{"compound": "NiTeO", "space_group": "P4/nmm", "system": "O-site N (NO), 25% N", "method": "r2SCAN", "density of states within about 0.4 eV of the Fermi energy [states/eV per atom]": 0.651}
{"compound": "Li2Ba2ZrS5", "space_group": "C2/m", "system": "(010) surface, 6.0 Å film", "method": "HSE06", "theoretical minimum direct energy gap [eV]": 1.377}
{"compound": "ordered Mg0.2Cd0.8Te", "space_group": "R3m", "method": "r2SCAN+SOC", "electron effective mass [m₀]": 0.10}
{"compound": "AgCo4MnTe8", "space_group": "F-43m", "method": "PBEsol", "total magnetic moment per atom [μB per atom]": 0.28}
{"compound": "MgAg2GeO4", "space_group": "I-4", "system": "(100) surface plane, 12.5 Å film", "method": "TM", "ionization energy [eV]": 6.00}
{"compound": "Ca4H3F5", "space_group": "P-43m", "method": "TM", "remark": "doubtful", "electron effective mass [m₀]": 4.46}
{"compound": "GaNbO4", "space_group": "P2/c", "system": "(010) surface, 5.6 Å film", "method": "r2SCAN+D3(BJ)-ATM", "remark": "doubtful: the cells may differ in a second way, such as a distortion that only some of them made, so their differences needn't come from the stated change", "ionization energy [eV]": 7.83}
{"compound": "Ti2Mo", "space_group": "I4/mmm", "method": "PET-OMAD-S (machine-learned potential)", "formation energy per atom [eV per atom]": -0.06}
{"compound": "AgF2", "space_group": "I4/mcm", "system": "(101) surface plane, 11.1 Å film", "method": "PBEsol", "remark": "doubtful: the cells may differ in a second way, such as a distortion that only some of them made, so their differences needn't come from the stated change", "surface formation energy [J m-2]": 0.32}
{"compound": "MgZr12Al3", "space_group": "P4/mmm", "system": "Ge substituting for Al (site 1 of 2), 1 in 6", "method": "HSE06", "density of states within about 0.4 eV of the Fermi energy [states/eV per atom]": 0.712}
{"compound": "Zr4IrRhCo2", "space_group": "Amm2", "method": "HSE06", "theoretical E_gap [eV]": 0.00}
{"compound": "Sc2InN3", "space_group": "P2/m", "system": "neutral In antisite on the Sc site (InSc) (site 1 of 3), 24-atom cell, from the pure elements", "method": "OFR2", "remark": "doubtful: it includes the strain energy of another functional's geometry", "defect formation energy [eV]": 4.30}
{"compound": "MgTiIrGa", "space_group": "F-43m", "system": "(110) surface plane, 19.7 Å film", "method": "PBEsol", "surface formation energy [J m-2]": 1.81}
{"compound": "Ba2CaUO6", "space_group": "P21/c", "system": "(010) surface plane, 6.1 Å film", "method": "LDA", "theoretical minimum direct energy gap [eV]": 1.396}
{"compound": "LiMn3S4F2", "space_group": "P-3m1", "method": "rVV10", "density of states within about 0.4 eV of the Fermi energy [states/eV per atom]": 0.356, "spin polarisation of the electronic states near the Fermi level [%]": 53.10, "largest atomic spin magnetic moment [μ_B]": 4.011}
{"compound": "Co2Cu5", "space_group": "Immm", "system": "(100) surface plane, 3.7 Å film", "method": "r2SCAN", "density of states within about 0.2 eV of the Fermi energy [states/eV per atom]": 0.413, "largest atomic spin magnetic moment [μ_B]": 2.037}
{"compound": "Ru2Co4Cu", "space_group": "P3m1", "system": "Co-site Al (AlCo) (site 6 of 8), 4.17% Al", "method": "r2SCAN", "density of states within about 0.4 eV of the Fermi energy [states/eV per atom]": 0.833, "spin polarisation of the electronic states near the Fermi level [%]": -38.82, "net μ_spin per cell [μ_B]": 39.85, "largest atomic spin magnetic moment [μ_B]": 2.009}
{"compound": "monoclinic InVO4", "space_group": "C2/m", "system": "O-site P (P_O) (site 1 of 5), 1 in 32", "method": "GAM", "theoretical widest band gap in the vicinity of the Fermi level [eV]": 1.814, "theoretical energy separation between the highest filled and lowest empty states [eV]": 0.471}
{"compound": "CoPt5", "space_group": "P4/mmm", "system": "(110) surface, 7.7 Å film", "method": "EAM (force field)", "surface formation energy [J m-2]": 2.30}
{"compound": "Sr2MgAu", "space_group": "P4/mmm", "system": "(110) surface plane, 10.8 Å film", "method": "PBEsol", "work function φ [eV]": 2.67}
{"compound": "ZrAuGa", "space_group": "P-6m2", "system": "(11-20) surface plane, 6.5 Å film", "method": "HSE06", "remark": "doubtful: it includes the strain energy of another functional's geometry", "surface formation energy [J m-2]": 1.81}
{"compound": "ordered In0.5Al0.5P0.25Sb0.75", "space_group": "P1", "system": "Sb-site Te (TeSb) (site 1 of 3), 1 in 12", "method": "r2SCAN+D3(BJ)", "theoretical widest band gap in the vicinity of the Fermi level [eV]": 0.561, "theoretical energy separation between the highest filled and lowest empty states [eV]": 0.000}
{"compound": "Hf2ZrNbN4", "space_group": "P-6m2", "system": "(11-20) surface plane, 4.6 Å film", "method": "PBEsol", "work function φ [eV]": 3.77}
{"compound": "Ti4Ru5Ge", "space_group": "P4/mmm", "system": "(101) surface plane, 6.0 Å film", "method": "r2SCAN", "theoretical E_gap [eV]": 0.00}
{"compound": "Nb2Ru2CN", "space_group": "Imma", "method": "PET-OMat-S (machine-learned potential)", "modulus of rigidity (Hill average) [GPa]": 131.1, "isotropic Young's modulus in the Voigt–Reuss–Hill (VRH) scheme [GPa]": 339.1, "frequency of the highest optical mode at Γ in the computed cell [cm-1]": 656.4, "enthalpy of mixing ΔH_mix from the P4/nmm end members NbRuN and NbRuC [meV per atom]": 9.031, "νH": 0.293, "longitudinal wave speed cL in a polycrystal [km s⁻¹]": 6.954}
{"compound": "VMo2", "space_group": "P21/m", "system": "(001) surface plane, 14.9 Å film", "method": "r2SCAN+SOC", "work function φ [eV]": 4.07}
{"compound": "BaI2O6", "space_group": "C2/c", "system": "Cl substituting for O (site 3 of 3), 1 in 24", "method": "r2SCAN", "substitutional energy [eV]": 1.83}
{"compound": "Zn2SnSe2S2", "space_group": "P2", "method": "PBEsol+D3", "absorption edge at α = 10 μm⁻¹ [eV]": 2.202, "R(589 nm) [%]": 26.72, "refractive index n (λ = 589 nm)": 3.081, "imaginary part of the refractive index at 589 nm": 0.404, "refractive index n (λ = 193 nm)": 2.233, "imaginary part of the refractive index at 193 nm": 2.092}
{"compound": "tetragonal SrTiO3", "space_group": "I4/mcm", "system": "Sr-site Lu (LuSr), 1 in 8", "method": "LDA", "remark": "doubtful", "net μ_spin per cell [μ_B]": 0.333, "largest atomic spin magnetic moment [μ_B]": 0.038}
{"compound": "W2CoPt5", "space_group": "Amm2", "method": "LAK", "density of states within about 0.4 eV of the Fermi energy [states/eV per atom]": 0.690}
{"compound": "ordered Ga0.8Al0.2P0.6Sb0.4", "space_group": "Cm", "system": "Ga-site Pb (PbGa) (site 2 of 4), 1 in 12", "method": "HSE06", "theoretical widest band gap in the vicinity of the Fermi level [eV]": 0.461, "theoretical energy separation between the highest filled and lowest empty states [eV]": 0.000}
{"compound": "RbKNaSb", "space_group": "P-3m1", "system": "(10-10) surface plane, 4.9 Å film", "method": "HISS", "ionization energy [eV]": 1.90}